Computed values

crystal, space group, case, functional, remark, work function Φ [eV]
BaMnRhP2 (barium manganese rhodium phosphide), "I-4m2, No. 119", "(100) surface, 5.9 Å thick", HSE06, doubtful, 3.53
BaRh2In intermetallic, "P6_3/mmc, No. 194", "(10-10) surface, 12.0 Å thick", HSE06, -, 2.90
MgIr2Zn6 intermetallic, -, "slab model of the (11-20) surface, ~7 Å thick ({10-10} of the parent hexagonal lattice)", HISS+SOC, -, 4.08
La4Sc intermetallic, "I4/mmm, No. 139", "(110) surface, 7.7 Å thick", r2SCAN+SOC, -, 2.83
Mg2ScSn3 intermetallic, -, "slab model of the (100) surface, approximately 9 Å in thickness, {110}-oriented in the parent tetragonal frame, cadmium in place of the outermost magnesium", HSE06, -, 4.09
NbPtGe, Pnma, "(010) surface, 7.9 Å film", r2SCAN, -, 4.46
CsKPt2O4, Amm2, "(010) surface, 10.2 Å film", PBEsol, doubtful, 3.48
Ti2PtCuAl2 intermetallic, "P-6m2, No. 187", "(11-20) surface, 8.7 Å thick", PBEsol, -, 4.74
MgZr2Au3 intermetallic, -, "slab model of the (101) surface, approximately 12 Å in thickness, {301}-oriented in the parent tetragonal frame, copper in place of the outermost gold", HISS, -, 3.85
BaPd2Au, R-3m, "(10-10) surface, 8.0 Å film", LDA, -, 3.68
BaSr8Ca4 intermetallic, "I4/m, No. 87", "(100) surface, 14.8 Å thick", PBEsol, -, 2.59
CaNi2Ga intermetallic, "P6_3/mmc, No. 194", "(11-20) surface, 10.2 Å thick", vdW-DF2, -, 4.17
IrPt3Ni3 intermetallic, "R-3, No. 148", "(10-11) surface, 11.0 Å thick", r2SCAN+rVV10, -, 5.27
Mg2Y3Sc, P4/mmm, "(101) surface, 10.4 Å film", r2SCAN, -, 3.29
CoGa2Al6 intermetallic, "Immm, No. 71", "(010) surface, 11.9 Å thick", LDA, -, 4.22
CoPt4Ni4 intermetallic, "I4/mmm, No. 139", "(100) surface, 7.9 Å thick", HSE06, -, 4.44
Sc2FeAg intermetallic, "P4/mmm, No. 123", "(110) surface, 8.8 Å thick", HISS+SOC, doubtful, 3.69
TiIrZnGa, F-43m, "(110) surface, 8.6 Å film", PBEsol, -, 4.53
SrPdAuAs2, -, "(100) film, about 9 Å thick (on the ordered crystal's own axes), with Cd for the outermost Au", r2SCAN, -, 3.81
VIr2 intermetallic, "I4_1/amd, No. 141", "(001) surface, 17.3 Å thick", LDA, doubtful, 5.38
PtNi2Cu3 intermetallic, "Cm, No. 8", "(010) surface, 7.8 Å thick", HSE03, doubtful, 4.27
Pt2NiCu9 intermetallic, "P-3m1, No. 164", "(0001) surface, 12.5 Å thick", PBEsol, "doubtful: the k-mesh, or the interpolation on it, may be too coarse", 5.04
LaRh2, P63/mmc, "(10-10) surface, 13.9 Å film", HSE06, -, 2.61
TiIr4Al5 intermetallic, "P4/mmm, No. 123", "(110) surface, 6.2 Å thick", r2SCAN, -, 4.83
Ti5NiGa4 intermetallic, "P4/mmm, No. 123", "(110) surface, 7.8 Å thick", HISS, -, 4.23
MgY2Ag, -, "(110) film, about 10 Å thick, with Au for the outermost Ag", MS-B86bl, -, 3.52
Fr2NbBr6 (francium niobium bromide), "Fm-3m, No. 225", "(111) surface, 12.4 Å thick", r2SCAN+SOC, -, 3.98
CaTi2N3 (calcium titanium nitride), "Immm, No. 71", "(010) surface, 6.2 Å thick", PBEsol, -, 2.81
LaAu2GaSn intermetallic, "P4/nmm, No. 129", "(100) surface, 6.8 Å thick", PBEsol, -, 4.01
Ta2W intermetallic, "I4/mmm, No. 139", "(001) surface, 4.9 Å thick", r2SCAN, doubtful, 3.59
YRhPdZn, F-43m, "(110) surface, 6.8 Å film", LDA, -, 3.57
Y3PtPd2Sn3 intermetallic, "P-62m, No. 189", "(10-10) surface, 6.4 Å thick", HSE06, -, 3.17